Compound  Method  sum of net atomic Bader charges over the adsorbate [e]  Adsorption-induced work function change at a coverage of one adsorbate per 1.54 nm² [eV]  Highest harmonic wavenumber of the adsorbate [cm-1]
Hf(cyclo[CCHCHCHCH])CpCl adsorbed on Hf/N-terminated HfN(100)  rev-vdW-DF2  -0.94  0.22  3157